DFT results

When V2Se5 (C2/c) is calculated with PBEsol+DMFT, the largest local d moment surviving at long times in the paramagnet is 1.069 Bohr magnetons, the largest instantaneous d-shell magnetic moment is 2.091 Bohr magnetons and the quasiparticle mass enhancement is 2.217. When MgBeSe₂ (Cm, no. 8) is calculated with PET-OMat-S (machine-learned potential), the formation energy from the elements is -0.97 eV/atom. When Gd5In (P4/mmm) is calculated with r²SCAN (remark: doubtful: it relaxed to a cell whose proportions differ from the given one's by over 8%), the lowest optical-branch frequency at the BZ center (negative for an imaginary mode) is 52.53 1/cm. We ran r²SCAN on TlMgZnBO3Br2 (R3) and found that its orientationally averaged effective hole mass (harmonic average) is 2.643 m_0. When Mg₅Y (P4/mmm, no. 123) is calculated with r²SCAN, the ρ × λ parallel to the c axis is 22.36 10⁻¹⁶ Ω m². We ran MACE-MPA-0 (machine-learned potential) on Ti₃Ru (Immm, no. 71) and found that its VRH shear modulus G is 66.93 GPa, its Young's modulus E in the Hill approximation is 176.4 GPa, its VRH Poisson's ratio is 0.318, its isotropic aggregate VP is 6.207 km/s, its polycrystalline shear wave velocity is 3.206 km/s and its θD from the mean sound velocity is 427.7 K. When SrPdO₃ (P6₃mc, no. 186) is calculated with r²SCAN, the calculated smallest valence-to-conduction band gap at the same k-point is 2.076 eV. When Ta₂Pd₃Ag (P4mm, no. 99) is calculated with GGA-PBEsol, the ρ × λ parallel to the c axis is 39.25 10⁻¹⁶ Ω m². We ran r²SCAN on TaMoPt₂ (Pmmm, no. 47) and found that its electrical resistivity at 300 K is 27.1 micro-ohm cm. When Cs₄BeBi₂ (R-3m, no. 166) is calculated with r²SCAN, the lowest optical-branch frequency at the BZ center (negative for an imaginary mode) is 20.31 1/cm. We ran TM on HfPt₂Cu (I4/mmm, no. 139) and found that its density of states N(E) averaged over approximately EF ± 0.2 eV is 0.364 states/eV per atom and its average Fermi velocity is 5.920 10⁵ m/s. When HfSSe (P2₁/m, no. 11) is calculated with DFT-LDA, the calculated smallest valence-to-conduction band gap at the same k-point is 0.763 eV. When ZnHg₃S₂Se₂ (C2, no. 5) is calculated with MACE-MPA-0 (machine-learned potential), the polycrystalline shear wave velocity is 1.522 km/s and the θD from the mean sound velocity is 169.8 K. When Mg₂HgZn₂S₅ (R3m, no. 160) (in the Mg₂HgZn₂Se₅ lattice) is calculated with HSE, the calculated band gap is 1.72 eV. We ran DFT-LDA on La2Zn2AsSbO2 (P4mm) and found that its elastic modulus C44 is 12.66 GPa, its VRH Poisson's ratio is 0.341, its isotropic aggregate VP is 4.048 km/s, its polycrystalline shear wave velocity is 1.986 km/s and its θD from the mean sound velocity is 248.2 K. We ran rVV10 on Hf₂Se₄I₃Br (P1, no. 1) and found that its orientationally averaged effective hole mass (harmonic average) is 1.491 m_0, its VRH shear modulus G is 10.89 GPa, its Young's modulus E in the Hill approximation is 28.03 GPa, its ω_max(Γ) of the simulation cell is 288.4 1/cm, its enthalpy of mixing ΔH_mix from the C2/m end members HfSe₂I₂ and HfSe₂Br₂ is 5.663 meV/atom and its VRH Poisson's ratio is 0.286.